quartz (SiO₂) (P3₂21), magnesium substituting for silicon, charge -1, spin 1/2, about C1 symmetry, nucleus: Si with 4 O at 1.56 to 1.64 Å, 3.65 Å from the atom with the most spin / PBEsol on HSE06 geometries (remark: HSE06, which gave the structure, may spread the hole too far; the isotropic part lacks core polarization) / isotropic part of the ²⁹Si hyperfine tensor 4.09 MHz / anisotropic ²⁹Si hyperfine constant b (A∥ = a + 2b) -0.26 MHz
c-Si, germanium-vacancy complex (Ge_Si–V_Si), charge -1, spin 3/2, about C3v symmetry, nucleus: Si with 4 Si at 2.36 to 2.37 Å, 2.36 Å from the atom with the most spin, mean of 6 alike / PBEsol on HSE06 geometries (remark: the ground state is unsure; the isotropic part lacks core polarization) / isotropic part of the ²⁹Si hyperfine tensor -3.13 MHz / anisotropic ²⁹Si hyperfine constant b (A∥ = a + 2b) -1.33 MHz
zinc-blende Si₀.₅Ge₀.₅, vacancy–hydrogen defect pair (V_Si–Hᵢ), an ordered alloy, charge -2, spin 1/2, about Cs symmetry, nucleus: Si with 4 Ge at 2.40 Å, 6.22 Å from the atom with the most spin, mean of 2 alike / r2SCAN on HSE06 geometries (remark: the isotropic part lacks core polarization) / isotropic part of the ²⁹Si hyperfine tensor -7.46 MHz / anisotropic ²⁹Si hyperfine constant b (A∥ = a + 2b) -0.98 MHz
4H-SiC (P63mc), interstitial Ti, 4H polytype, charge +1, spin 3/2, about C3v symmetry, nucleus: Si with 4 C at 1.86 to 1.97 Å and 1 Ti at 2.47 Å, 2.47 Å from the atom with the most spin, mean of 3 alike / PBEsol on HSE06 geometries (remark: the isotropic part lacks core polarization) / isotropic part of the ²⁹Si hyperfine tensor 3.05 MHz / anisotropic ²⁹Si hyperfine constant b (A∥ = a + 2b) 0.33 MHz
beta-Si₃N₄, gold interstitial, charge -2, spin 1/2, about Cs symmetry, nucleus: Si with 4 N at 1.78 to 1.89 Å and 1 Si at 2.47 Å, with the most spin, mean of 2 alike / HSE06 (remark: this charge is never the stable one; the isotropic part lacks core polarization) / isotropic part of the ²⁹Si hyperfine tensor -208 MHz / anisotropic ²⁹Si hyperfine constant b (A∥ = a + 2b) -23.6 MHz